First-principles data

At the r2SCAN meta-GGA level, the Se–H complex (Se(Si)–H(i)) in diamond cubic silicon (Fd-3m) (charge state 0, C_3v symmetry) shows a length of the H–Si bond at the defect center in a supercell of 64 lattice sites with single-k-point sampling of 1.518 Å and a net integrated spin magnetization of 1 μB. At the PBEsol at r2SCAN's lattice level, the F–H complex (F(O)–H(i)) in alpha-quartz silica (charge state 0, C1 symmetry) shows a bond length r(H–Si) in the defect centre of 1.458 Å and a bond length r(F–Si) in the defect centre of 1.590 Å. According to RPBE at r2SCAN's lattice, the F–H complex (F(O)–H(i)) in hafnium silicate (HfSiO4) (I41/amd) (charge state 0, C1 symmetry) has a length of the H–Si bond at the defect center in a supercell of 96 lattice sites with single-k-point sampling of 1.466 Å and a length of the F–H bond at the defect center in a supercell of 96 lattice sites with single-k-point sampling of 2.041 Å. According to r2SCAN meta-GGA, the Si–H complex (Si(N)–H(i)) in beta-silicon nitride (P63/m) (net charge 0, C1 with pseudo-Cs symmetry) has a bond length r(H–Si) in the defect centre of 1.478 Å and a net integrated spin magnetization of 0 μB. According to r2SCAN meta-GGA, the Si–H complex (Si(Ge)–H(i)) in diamond-cubic germanium (Fd-3m) (trigonal C_3v center with net charge +1, cell parameters taken from experiment) has a length of the H–Si bond at the defect center in a supercell of 64 lattice sites with single-k-point sampling of 1.568 Å and a net integrated spin magnetization of 0 μB. According to PBEsol at r2SCAN's lattice, the Cl–H complex (Cl(C)–H(i)) in 4H-silicon carbide (4H, q = +1, C1 defect symmetry) has a bond length r(H–Si) in the defect centre of 1.498 Å.